Simulation summary

* In-Ga-Zn oxide (amorphous, 2:3:1 metal atomic ratio), O atom (bonded to 3 Ga; 2.81 Å from the defect) at an O vacancy holding two H (charge +2; as one H on metal and a hydroxyl; the missing O was bonded to 1 In and 2 Ga; nearest metals Ga at 1.9 Å, In at 1.9 Å, Ga at 3.1 Å, Ga at 3.2 Å and Ga at 3.6 Å): LAK on r2SCAN geometries (remark: such values missed their lab check; a learned potential made the glass; includes a lasting rearrangement of the glass) ¹⁷O quadrupolar coupling constant C_Q -1.95 MHz
* Al1 Os1 (Pm-3m, No. 221), Pt diffusion by exchange with a vacancy, substitutional on the Al site, paired with V_Al: r²SCAN (remark: this method missed its lab check; a lower, disordered structure isn't counted; an upper bound) activation energy of diffusion at a fixed vacancy concentration 3.68 eV
* WS2, recoiling S atom, 2H polytype, bonded to 3 W, 150-atom cell at 0 K, at r2SCAN+rVV10's lattice, kicked along [0.8 -1 0.2 -0.14], 60° from pointing at a bonded neighbour, on a line that passes 1.4 Å from the S atom 2.8 Å ahead, one trajectory after a recoil of 14.3 eV: PBEsol on r2SCAN geometries (remark: not checked against measurements) stored energy of the relaxed damage 6.07 eV
* thermal ALD of Ti5Si3 on Si/Ti-terminated Ti5Si3(0001) from TiCpCl3, then SiH3Cl, doses: 10 Pa for 2 s then 100 Pa for 10 s, with 5 s purges: a mean-field microkinetic model on r2SCAN+rVV10//rev-vdW-DF2 (worse than guessing on published processes) (remark: this model missed its lab check; the model has no sink for the precursor's carbon, so any that stays limits growth; no growth of Ti5Si3; that may be false, as this functional puts deposition too far uphill; not yet steady) net areal density of Si atoms added per cycle at 200 °C 0.031 atoms/nm², net areal density of Ti atoms added per cycle at 200 °C 0.015 atoms/nm²